A Se_{Si}-F_{i} pair in diamond cubic silicon (Fd-3m, no. 227) (charge 0, spin 1/2, about Cs symmetry, nucleus: Si with 1 F at 1.62 Å and 3 Si at 2.32 to 2.33 Å, 4.44 Å from the atom with the most spin) was studied in r²SCAN on HSE06 geometries (remark: probably depends on the cell's size; sensitive to the k-mesh), where its local spin population from Voronoi analysis equals 0.018 electrons. An Al_{Sn}-Al_{Sn} pair in cassiterite (tin dioxide) (charge 0, spin 1, about C1 symmetry, nucleus: Sn with 6 O at 2.02 to 2.23 Å, 3.74 Å from the atom with the most spin) was studied in HSE06, where its local spin population from Voronoi analysis equals -0.006 electrons, its net s-electron spin within the atom's projector augmented-wave sphere equals -0.003 electrons, its local p-channel spin population (PAW-sphere projection) equals -0.006 electrons, its Nd↑ − Nd↓ in the atom's PAW sphere equals -0.003 electrons and its Nf↑ − Nf↓ in the atom's PAW sphere equals 0.001 electrons. A Si_{C}-F_{i} pair in 4H-silicon carbide (P63mc, no. 186) (4H polytype, charge 0, spin 1/2, on the hexagonal site of C, about Cs symmetry, nucleus: Si with 3 C at 1.87 to 1.88 Å and 1 Si at 2.18 Å, 2.18 Å from the atom with the most spin, mean of 2 alike) was studied in PBEsol on HSE06 geometries (remark: this charge is never the stable one), where its local spin population from Voronoi analysis equals 0.019 electrons. Within DD-PBE0 on HSE06 geometries, Zr on Hf's site next to interstitial H in monoclinic HfO2 (P21/c) (charge 0, spin 1/2, about C1 symmetry, nucleus: Hf with 7 O at 2.06 to 2.25 Å, 3.23 Å from the atom with the most spin) (remark: this charge is never the stable one) is found to have a local spin population from Voronoi analysis of 0.089 electrons. Within PBEsol on HSE06 geometries, a Te_{O} center in monoclinic zirconium dioxide (charge +1, spin 1/2, on the O site with 3 Zr at a mean 2.09 Å, about C1 symmetry, nucleus: Zr with 6 O at 2.04 to 2.31 Å and 1 Te at 2.71 Å, 2.71 Å from the atom with the most spin) (remark: this charge is never the stable one) is found to have a local spin population from Voronoi analysis of 0.119 electrons. Within HSE06, a C_{O}-C_{O} pair in ordered Hf0.5Zr0.5O2 (Pc, no. 7) (polar orthorhombic phase, Hf and Zr in alternate (001) planes, charge +1, spin 1/2, on the O site with 2 Hf and 2 Zr at a mean 2.19 Å and the O site with 2 Hf and 2 Zr at a mean 2.19 Å, about C1 symmetry, nucleus: Zr with 6 O at 1.97 to 2.43 Å and 2 C at 2.28 to 2.32 Å, 2.28 Å from the atom with the most spin) (remark: this charge is never the stable one) is found to have a local spin population from Voronoi analysis of 0.120 electrons, a net s-electron spin within the atom's projector augmented-wave sphere of 0.008 electrons, a local p-channel spin population (PAW-sphere projection) of 0.002 electrons, a Nd↑ − Nd↓ in the atom's PAW sphere of 0.082 electrons and a Nf↑ − Nf↓ in the atom's PAW sphere of 0.003 electrons. Sc on Ga's site next to interstitial N in wurtzite GaN (P63mc) (charge 0, spin 1/2, about C1 symmetry, nucleus: Sc with 5 N at 2.01 to 2.16 Å, part of the defect, 2.01 Å from the atom with the most spin) was studied in r²SCAN on HSE06 geometries, where its local spin population from Voronoi analysis equals -0.007 electrons. A B_{Si}-V_{O} pair in tetragonal hafnium silicate (HfSiO4) (I41/amd, no. 141) (charge 0, spin 1/2, about Cs symmetry, nucleus: Si with 4 O at 1.62 to 1.63 Å, 3.6 Å from the atom with the most spin) was studied in PBEsol on HSE06 geometries, where its local spin population from Voronoi analysis equals 0.004 electrons.